Simulation summary

[HSE06] Nb2MoZn (P4/mmm), (110) surface, 11.5 Å film: density of states within about 0.2 eV of the Fermi level = 0.582 states/eV per atom
[r2SCAN+D3(BJ)] TiRhGe(11-20) slab (P63/mmc), 8.6 Å film: density of states within about 0.2 eV of the Fermi level = 0.752 states/eV per atom
[HSE06] Fe3Si (triiron silicide) (P63/mmc), (0001)-oriented surface, 4.1 Å film (remark: doubtful): work function = 4.76 eV
[r2SCAN] MgAu6Zn5 (Immm): lattice constant a = 4.455 Å, lattice constant b = 6.481 Å, lattice constant c = 13.21 Å, density = 13.35 g/cm³, mean distance to the nearest neighbour = 2.710 Å, shortest distance between two atoms = 2.700 Å